Formula, Symmetry, Theory, Formation energy [eV/atom]
BaCu4N2, P-1, DFT-r2SCAN, -0.2
IrAg, P4/nmm, DFT-r2SCAN, 0.0
PtTiF7, P1, r2SCAN+rVV10, -2.6
HgCoS2, R3m, DFT-r2SCAN, -0.3
TeSO, P21, r2SCAN+rVV10, -0.5
Na3In2, I213, DFT-r2SCAN, -0.1
Mn3W2O8, C2/c, r2SCAN+U, -2.0
Ag2HfIrO5, P1, DFT-r2SCAN, -1.6
CrOsTcO6, R3, r2SCAN+U, -1.6
ZrNb2O7, Pmmm, r2SCAN+rVV10, -3.0
CsMnBr3, P63/mmc, r2SCAN+U+rVV10, -1.6
Mg2Al2O5, R-3m, DFT-r2SCAN, -3.1
TiTaO3, Pmmn, r2SCAN+U, -2.9
NaBaCr2F9, P21/c, r2SCAN+U, -3.4
NaTmZnWO6, P21, r2SCANh, -2.6
Pt3CuGe4, Pm, r2SCAN+rVV10, -0.3
RbLi(NO3)2, P-4m2, DFT-r2SCAN, -1.0
CoRh3O6, C2/m, r2SCAN+U, -0.9
Y2Mn2O5, Pnnm, DFT-HSE06, -2.9
WTc4, I4/m, DFT-r2SCAN, 0.1
MnGeSiO6, Pmn21, r2SCAN+U, -2.2
C6H2O2N4Se9S2, C2, HSE06+D3, 0.0
MgScCl4, P3m1, r2SCAN+rVV10, -2.2
ZrTaVO7, P21/m, r2SCAN+rVV10, -3.1